First-principles data

AgBS2 (space group I-42d) / r2SCAN / ε∞ 7.04 / min ω_opt(Γ) 44 cm^-1 / maximum phonon frequency ω_max at Γ (with NAC) 681 cm^-1
LiGa3SnP4 (space group P3m1), temperature: 300 / Boltzmann equation in PET-MAD, on a structure that the potential relaxed and DFT didn't / average κL at 300 K (MLIP, BTE) 4.14 W/m·K / lattice thermal conductivity along the most conductive direction at 300 K from the Boltzmann transport equation with a machine-learned potential 5.81 W/m·K / LTC in the most thermally resistive direction at 300 K from the phonon Boltzmann equation with MLIP force constants 0.80 W/m·K / κL anisotropy (max/min) at 300 K from the phonon BTE with an ML potential 7.26 / isotropic average of κl at 300 K in the absence of isotopic disorder (MLFF-based Boltzmann transport calculation) 4.21 W/m·K / mean ratio of phonon linewidth to phonon frequency at 300 K from the Boltzmann equation with MLIP force constants 4.06 %
ZnGaAlSiN4 (space group I-4) / HSE06 / volume per atom 11 Å^3/atom
Mg2MnF6 (space group P-31m) / r2SCAN+U / bulk modulus 95 GPa